InGaZnO4 in a low-density amorphous state at 4.75 g/cm³, O atom (bonded to 1 Ga and 2 Zn; 3.92 Å from the defect) at interstitial H (charge +1; as a hydroxyl; nearest metals Ga at 2.4 Å, Zn at 2.5 Å, Zn at 2.7 Å, Zn at 2.7 Å and Zn at 3.2 Å) by r²SCAN (remark: not checked against measurements; a learned potential made the glass; without the cell's charged background, about 0.2 eV higher per unit of positive charge; with the core hole its sign may differ) → O 1s binding energy shift in the initial-state approximation, relative to the O mean in the pristine film 0.23 eV, ΔE_B(O 1s, initial state) with respect to the same site in the defect-free cell 0.13 eV
a-In–Ga–Zn–O with cation ratio In:Ga:Zn = 4:1:1, O atom (neighbours Ga at 1.82 Å (which has 4 O), Zn at 1.85 Å (4 O), In at 2.22 Å (4 O); 3.37 Å from the defect) at an O vacancy (charge 0; the missing O was bonded to 3 In and 1 Ga; nearest metals Ga at 1.5 Å, In at 1.8 Å, In at 2.3 Å, In at 2.8 Å and In at 3.8 Å) by HSE06 ΔSCF on r2SCAN geometries (remark: not checked against measurements; a learned potential made the glass) → O 1s BE shift vs. mean O BE of the defect-free film 0.12 eV
isolated neutral Nb–Re diatomic system, lowest state found, head-on (180° c.m. scattering), c.m. energies by scalar-relativistic PBE0 (remark: not checked against measurements; lacks spin-orbit coupling, which matters here) → classical turning point at 1 eV 1.651 Å, classical turning point at 3 eV 1.606 Å, classical turning point at 10 eV 1.505 Å, classical turning point at 30 eV 1.358 Å, classical turning point at 100 eV 1.148 Å
aqueous-phase [Zn(HCO3)(OH)(H2O)3], trigonal bipyramidal, singlet, ligand bound by 1 O, protonated at O; ligand, in any protonation state: carbonate by ωB97M-V/SMD//B3LYP-D4 with no outer waters → Zn-O(ligand) bond order (Wiberg) 0.15, Wiberg bond order of the Zn–hydroxide bond 0.25, smallest WBI between Zn and a coordinated water molecule 0.08, max Wiberg BO for Zn–aqua bonds 0.11
Ir(111) surface carrying 15.7 adsorbed chlorine atoms per nm², with no termination before adsorption, 0.76 nm² supercell by rev-vdW-DF2//r2SCAN+rVV10 (remark: a rebuilt layer, which a real surface needn't reach; r2SCAN+rVV10 missed its lab check on level shifts) → work function (WF) 7.12 eV, change in work function from the unmodified surface 1.36 eV
m-HfO2, Hf-site Mg, M_tot = 1 μ_B at q = +1, M_tot = 0 μ_B at q = 0 by DD-r2SCAN (remark: the same atoms are lower as another defect; the host also self-traps holes; such values missed their lab check) → optical ionization energy (vertical) for hole detrapping from charge +1 2.70 eV
amorphous indium zinc oxide (In:Zn = 1:3 in atomic ratio) with interstitial fluorine, site where it relaxes to a fluoride ion in the -1 charge state, d(F–Zn) = 2.00 Å, d(F–In) = 2.36, 2.47 Å, E_F = E_C, μ_F = ½E(F2) by DD-PBE0 (remark: a learned potential made the glass; not checked against measurements; one site in one model) → energy of formation for charge state -1 -3.14 eV
2Al+1Ga-backed N dangling-bond trap near Si3N4 on polar-face Al0.25Ga0.75N, 0.8 Å into the Al0.25Ga0.75N from interface 2, the N face, (000-1), of Al0.25Ga0.75N against Si3N4, total charge 0, reaction: N-H + H′2 → N-H′ + HH′ by HSE06 (remark: one path at one site in one model; an end point may not be fully relaxed; not checked against measurements) → initial-state energy relative to the isolated neutral passivated site and gas-phase H2 0.41 eV
uncovered (110) face of tungsten, C atom (in C6H15NSi; bonded to 3 H and C; one of 3 alike) of reacted SiH3(NiPr2) (split into C6H16NSi (on W) and H (on W)), coverage = 0.88/nm2 by RPBE ΔSCF on r2SCAN+rVV10 geometries (remark: its lab check passed, but had no case like this; other products may be lower; the hole is probably overscreened in this small cell; a charge-transfer final state, so the main line may lie higher) → C 1s binding energy (referenced to the Fermi level, calibrated to one measured line) 285.24 eV
Si dangling bond back-bonded to three Si atoms near the interface of a Si(001)/SiO2/HfO2 stack, 0.6 Å into the Si from interface 4, the lower (001) face of Si against SiO2, total charge 0, reaction: Si-F + H2O → Si-OH + HF by r²SCAN (remark: one path at one site in one model; not checked against measurements) → initial-state energy relative to the isolated neutral passivated site and gas-phase H2O 0.21 eV, E(TS) w.r.t. isolated passivated site (q = 0) + gas-phase H2O 1.54 eV, energy of the reaction end point, taking the isolated charge-neutral passivated site plus H2O(g) as zero 0.53 eV
gas-phase reaction AlCl2(NEt2) → AlHCl2 + EtN=CHMe by PBE0-D3(BJ) → absolute wavenumber of the transition state's imaginary normal mode 548 cm^-1, r‡(C···H), breaking 1.758 Å, r‡(Al···N), breaking 1.914 Å, forming Al-H bond length in the transition state 1.681 Å
Sn–SiH3 bond cleavage in gas-phase Sn(SiH3) by ωB97M-V//ωB97X-D3(BJ) (remark: not checked against measurements; an atom's spin-orbit lowering may be too small) → 0 K bond dissociation energy 2.18 eV